Simulation summary

ωB97M-V//ωB97X-D3(BJ) run on gaseous Cu(NH2)(acac), name: (acetylacetonato)(amido)copper (remark: spin-contaminated) finished: proportion of Cu 3d character in the vertically ionised molecular orbital = 52 %, proportion of O 2p character in the vertically ionised molecular orbital = 36 %, proportion of C 2p character in the vertically ionised molecular orbital = 6 %, rms radius of the hole orbital for vertical ionization = 1.6 Å
ωB97M-V//ωB97X-D3(BJ) run on gaseous Cu(acac)(CNMe), name: (acetylacetonato)(methyl isocyanide)copper finished: proportion of Cu 3d character in the vertically ionised molecular orbital = 48 %, proportion of O 2p character in the vertically ionised molecular orbital = 36 %, proportion of C 2p character in the vertically ionised molecular orbital = 8 %, rms radius of the hole orbital for vertical ionization = 1.8 Å
ωB97M-V//ωB97X-D3(BJ) run on gaseous Cu(thd), name: (2,2,6,6-tetramethyl-3,5-heptanedionato)copper finished: proportion of Cu 3d character in the vertically ionised molecular orbital = 50 %, proportion of O 2p character in the vertically ionised molecular orbital = 38 %, proportion of C 2p character in the vertically ionised molecular orbital = 8 %, rms radius of the hole orbital for vertical ionization = 1.7 Å
ωB97M-V//ωB97X-D3(BJ) run on gaseous [CuCl]2, name: copper monochloride dimer finished: proportion of Cu 3d character in the vertically ionised molecular orbital = 56 %, proportion of Cl 3p character in the vertically ionised molecular orbital = 41 %, rms radius of the hole orbital for vertical ionization = 1.8 Å